Calculated properties

SOGGA predicts that CaZn3V2O8 [R-3m] has a net magnetization of 0.14 Bohr magnetons per atom.